Simulation summary

Formula, Symmetry, Case, Functional, Remark, Result
Mo5B2As, I4/mcm, -, r2SCAN+rVV10, -, formation energy -0.31 eV per atom
InAc3N, Pm-3m, -, r2SCAN+rVV10, -, net magnetic moment 0.00 μB per atom
CrB-type vanadium monoboride, -, (131) face, r2SCAN+rVV10, -, work function 3.87 eV
LiTl2InCl6, I4/m, "(112) surface, against: GaAs", r2SCAN+rVV10, -, ionisation energy by the slab's functional 7.66 eV; electron affinity by the slab's functional 4.08 eV
InBeF3, Pbca, -, r2SCAN+rVV10, -, formation energy -2.83 eV per atom
Ba3Pd2Au2, Immm, -, DFT-r2SCAN, -, formation energy -0.67 eV per atom
three-coordinate F in the HfO2 layer of a HfO2 (2 nm)/SiO2 (1.43 nm) gate stack with an interface dipole of −0.2 V, -, -, DFT-HSE06, -, binding energy 0.000 eV
KZr2S2, P-3m1, -, DFT-r2SCAN, -, density 4.15 g/cm³; energy above competing phases 234 meV/atom; cohesive energy 4.89 eV/atom; states at Fermi level 0.75 per eV per atom
Cu Σ5(310) with B and V, -, -, VASP (PBEsol), -, work of separation 3.57 J/m²; segregation energy -1.27 eV per solute; embrittling potency -0.431 eV per solute
cesium silver antimony bromide double perovskite, -, -, r2SCAN+rVV10, -, formation energy -1.24 eV per atom
Ba2Pd6Sb, C2/m, -, DFT-r2SCAN, -, formation energy -0.56 eV per atom
Sn2CsI5, I4/mcm, Te incorporated on the I sublattice, "the study of a defect (r2SCAN+rVV10, against HSE06's band edges, with one trapped carrier's self-interaction removed)", -, "defect's formation energy in mid-gap, under the growth that favours it 0.56 eV"
"BN: monolayer hexagonal BN with 3 Si added, structure f73345", -, -, our DFT code (PBEsol), -, energy from the start 1.27 eV
"SnS with Na impurities at 10^17.6 cm⁻³, grown at 250 °C under conditions corresponding to 1 on a scale from anion-poor (0) to anion-rich (1)", -, -, VASP (PBEsol), an upper limit, log10 of the compensating charge per cm³ 12
KNi12B6, R-3m, "(11-20) surface, no spin", DFT-r2SCAN, -, surface energy 2.08 J/m²
LiSmCu2P2, P-3m1, -, DFT-r2SCAN, -, density 6.23 g/cm³; energy above competing phases -48 meV/atom; states at Fermi level 0.06 per eV per atom